| Crystal | System | Theory | Remark | Result |
|---|---|---|---|---|
| Mo(110)-(2×1) with 0.5 ML of O in threefold hollow sites | Cl atom (in C3H7Cl2Si; bonded to Si; one of 2 alike) of reacted Si(nPr)Cl3 (split into C3H7Cl2Si (on O) and Cl (on Mo)), coverage 0.89 × 10¹⁴ cm⁻² | PBEsol ΔSCF on r²SCAN+rVV10 geometries | not checked against measurements; other products may be lower | core-level Cl 2p3/2 binding-energy shift (relative to Cl bonded to Si in gaseous Si(nPr)Cl3, after adding the adsorbate-free surface's work function) -0.95 eV |
| 0.25 ML O(hcp)/Ru(0001)-(2×2) | Cl atom (in Cl4Mo; bonded to Mo, and to Ru of the surface; one of 3 alike) of reacted MoCl5 (split into Cl4Mo (on Ru) and Cl (on Ru)), coverage 0.99 × 10¹⁴ cm⁻² | r²SCAN ΔSCF on r²SCAN+rVV10 geometries | not checked against measurements; other products may be lower | core-level Cl 2p3/2 binding-energy shift (relative to Cl bonded to H in gaseous HCl, after adding the adsorbate-free surface's work function) -3.68 eV; initial-state part of the Cl 2p3/2 shift (relative to Cl bonded to H in gaseous HCl, after adding the adsorbate-free surface's work function) 0.76 eV; final-state (screening) part of the Cl 2p3/2 shift (relative to Cl bonded to H in gaseous HCl, after adding the adsorbate-free surface's work function) -4.44 eV |
| uncovered (111) face of copper | Cl atom (in ClIn; bonded to In) of reacted InCl3 (split into ClIn (on Cu) and 2 × Cl (on Cu)), coverage 1.14 × 10¹⁴ cm⁻² | r²SCAN ΔSCF on r²SCAN+rVV10 geometries | not checked against measurements; other products may be lower; a charge-transfer final state, so the main line may lie higher | core-level Cl 2p3/2 binding-energy shift (relative to Cl bonded to In in gaseous InCl3, after adding the adsorbate-free surface's work function) -2.98 eV; final-state (screening) part of the Cl 2p3/2 shift (relative to Cl bonded to In in gaseous InCl3, after adding the adsorbate-free surface's work function) -2.20 eV |
| hydroxylated (-111) surface of monoclinic HfO2 with 2.3 terminal and 2.3 bridging OH groups per nm² | Cl atom (bonded to Cl, and to Hf of the surface) of intact adsorbed Cl2, coverage 0.76 × 10¹⁴ cm⁻² | r²SCAN ΔSCF on r²SCAN+rVV10 geometries | not checked against measurements; less sure, as electrons probably drifted into a level that the hole pulls down | core-level Cl 2p3/2 binding-energy shift (relative to Cl bonded to Cl in gaseous Cl2) -2.35 eV; final-state (screening) part of the Cl 2p3/2 shift (relative to Cl bonded to Cl in gaseous Cl2) -2.22 eV |
| Ir(111), with a quarter layer of O in fcc hollows (2×2) | Cl atom (in ClGe; bonded to Ge) of reacted GeCl4 (split into ClGe (on Ir) and 3 × Cl (on Ir)), coverage 0.98 per nm² | RPBE ΔSCF on r²SCAN+rVV10 geometries | not checked against measurements; other products may be lower | core-level Cl 2p3/2 binding-energy shift (relative to Cl bonded to Ge in gaseous GeCl4, after adding the adsorbate-free surface's work function) -2.61 eV |
| bare NiSi (010) substrate (Pnma axes, b < a, c) | Cl atom (bonded to Mo) of intact adsorbed MoOCl4, coverage 0.89 × 10¹⁴ cm⁻² | PBEsol ΔSCF on r²SCAN+rVV10 geometries | not checked against measurements; the thin slab distorts; the surface is metastable, as it has a lower form; at best metastable, as a reacted form is lower; a charge-transfer final state, so the main line may lie higher | core-level Cl 2p3/2 binding-energy shift (relative to Cl bonded to Mo in gaseous MoOCl4, after adding the adsorbate-free surface's work function) -3.49 eV |
| am-SiO2 with a surface OH concentration of 4.1 per nm² | Cl atom (in ClZr; bonded to Zr) of the adsorbed product of the step O-H* + (O)2ZrCl2* → (O)3ZrCl* + HCl (earlier: ZrCl4 binds at O-H and loses Cl as HCl, then the grafted group loses Cl as HCl to another O-H), coverage 0.69 × 10¹⁴ cm⁻² | r²SCAN ΔSCF on r²SCAN+rVV10 geometries | not checked against measurements; one small patch, and a learned potential made the glass; the surface is metastable, as it has a lower form; the product may have lower forms | core-level Cl 2p3/2 binding-energy shift (relative to Cl bonded to Zr in gaseous ZrCl4) -0.96 eV; initial-state part of the Cl 2p3/2 shift (relative to Cl bonded to Zr in gaseous ZrCl4) -0.51 eV; final-state (screening) part of the Cl 2p3/2 shift (relative to Cl bonded to Zr in gaseous ZrCl4) -0.45 eV |
| clean m-ZrO2(-111) | Cl atom (bonded to 2 Zr of the surface) of reacted Cl2 (split into Cl (on O) and Cl (on Zr)), coverage 0.75 × 10¹⁴ cm⁻² | r²SCAN ΔSCF on r²SCAN+rVV10 geometries | not checked against measurements; other products may be lower | core-level Cl 2p3/2 binding-energy shift (relative to Cl bonded to Cl in gaseous Cl2) -4.69 eV; initial-state part of the Cl 2p3/2 shift (relative to Cl bonded to Cl in gaseous Cl2) -2.50 eV; final-state (screening) part of the Cl 2p3/2 shift (relative to Cl bonded to Cl in gaseous Cl2) -2.19 eV |
| am-InGaZnO4 with a surface OH concentration of 6.9 per nm² | Cl atom (bonded to Si; accepting an H bond from O; one of 3 alike) of intact adsorbed SiCl4, coverage 0.86 × 10¹⁴ cm⁻² | HSE06 ΔSCF on r²SCAN+rVV10 geometries | not checked against measurements; one small patch, and a learned potential made the glass; the surface is metastable, as it has a lower form; at best metastable, as a reacted form is lower | core-level Cl 2p3/2 binding-energy shift (relative to Cl bonded to Si in gaseous SiCl4) -2.98 eV |
| clean NiAl(110) | Cl atom (in Cl3Si; bonded to Si; one of 2 alike) of reacted SiCl4 (split into Cl3Si (on Al and Ni) and Cl (on Al and Ni)), coverage 1.08 × 10¹⁴ cm⁻² | PBEsol ΔSCF on r²SCAN+rVV10 geometries | not checked against measurements; other products may be lower | core-level Cl 2p3/2 binding-energy shift (relative to Cl bonded to Si in gaseous SiCl4, after adding the adsorbate-free surface's work function) -2.77 eV |
| hydroxylated α-Al2O3(0001), with 15.3 bridging OH per nm² | Cl atom (in Cl3MoO; bonded to Mo; accepting an H bond from O; one of 3 alike) of the adsorbed product of the step O-H* + MoOCl4 → O-MoOCl3* + HCl, coverage 0.73 per nm² | PBEsol ΔSCF on r²SCAN+rVV10 geometries | not checked against measurements; the product may have lower forms | core-level Cl 2p3/2 binding-energy shift (relative to Cl bonded to Mo in gaseous MoOCl4) -3.68 eV |
| bare Si(100), with buckled dimers (p(2×2)) | Cl atom (bonded to Si of the surface; one of 3 alike) of reacted NbCl5 (split into Cl2Nb (on Si) and 3 × Cl (on Si)), coverage 0.85 per nm² | PBEsol ΔSCF on r²SCAN+rVV10 geometries | not checked against measurements; other products may be lower | core-level Cl 2p3/2 binding-energy shift (relative to Cl bonded to Nb in gaseous NbCl5, the mean over its unlike such atoms) -1.98 eV |
| clean, distorted cubic TaN(100) surface | Cl atom (bonded to Mo, and to Ta of the surface; one of 2 alike) of intact adsorbed MoO2Cl2, coverage 0.65 × 10¹⁴ cm⁻² | PBEsol ΔSCF on r²SCAN+rVV10 geometries | not checked against measurements; the thin slab distorts; the surface is metastable, as it has a lower form; the slab is probably too thin, so it may be 0.4 eV off | core-level Cl 2p3/2 binding-energy shift (relative to Cl bonded to Mo in gaseous MoO2Cl2, after adding the adsorbate-free surface's work function) -3.85 eV |
| β-Si3N4(0001) termination carrying 6.0 NH2 + 6.0 NH per nm² | Cl atom (in Cl3H2NTa; bonded to Ta; one of 3 alike) of the adsorbed product of the step N-TaCl4* + NH3 → N-TaCl3(NH2)* + HCl (earlier: TaCl5 binds at N-H and loses Cl as HCl), coverage 0.67 × 10¹⁴ cm⁻² | r²SCAN ΔSCF on r²SCAN+rVV10 geometries | not checked against measurements; the product may have lower forms | core-level Cl 2p3/2 binding-energy shift (relative to Cl bonded to Ta in gaseous TaCl5, the mean over its unlike such atoms) -3.50 eV; initial-state part of the Cl 2p3/2 shift (relative to Cl bonded to Ta in gaseous TaCl5, the mean over its unlike such atoms) -2.72 eV; final-state (screening) part of the Cl 2p3/2 shift (relative to Cl bonded to Ta in gaseous TaCl5, the mean over its unlike such atoms) -0.78 eV |
| bare W(110) | Cl atom (in Cl3Hf; bonded to Hf) of the adsorbed product of the step HfCl4 → HfCl3* + Cl*, coverage 0.88 per nm² | RPBE ΔSCF on r²SCAN+rVV10 geometries | not checked against measurements; the product may have lower forms; a charge-transfer final state, so the main line may lie higher | core-level Cl 2p3/2 binding-energy shift (relative to Cl bonded to Hf in gaseous HfCl4, after adding the adsorbate-free surface's work function) -2.53 eV |
| uncovered (111) face of rhodium | Cl atom (bonded to 3 Rh of the surface) of reacted SiCl2 (split into ClSi (on Rh) and Cl (on Rh)), coverage 1.01 × 10¹⁴ cm⁻² | RPBE ΔSCF on r²SCAN+rVV10 geometries | not checked against measurements; other products may be lower | core-level Cl 2p3/2 binding-energy shift (relative to Cl bonded to Si in gaseous SiCl2, after adding the adsorbate-free surface's work function) -2.40 eV |